Calculated properties

- amorphous InGaZnO4, O atom (bonded to 2 In, 1 Ga and 1 Zn; 2.97 Å from the defect) at an O vacancy holding two H (charge 0; as two H on metals; the missing O was bonded to 1 Ga and 3 Zn; nearest metals Zn at 1.7 Å, Zn at 1.9 Å, Zn at 2.5 Å, Ga at 3.1 Å and In at 3.4 Å): LAK on r²SCAN geometries (remark: such values missed their lab check; a learned potential made the glass) C_Q (e²qQ/h) of ¹⁷O -1.51 MHz